- InGa$_2$AlAs$_4$ (Pm), uniaxial strain ∥ [010]: +2.4%, transverse dimensions constant: HSE06@PBE computed band gap E$_g$ 1.04 eV
- AgCuGa$_2$Se$_4$ (I$\bar{4}$), (001) in-plane biaxial strain of -2%: DFT (PBE) strain perpendicular to the (001) plane 2.489 %
- 6H-SiC (P63mc), +3% biaxial strain in the (0001) plane: DFT (PBEsol) strain perpendicular to the (0001) plane -0.590 %
- TaNbCN (P3m1), (0001) in-plane biaxial strain of -2.4%: DFT (PBE) volume per atom 13.3 Å³/atom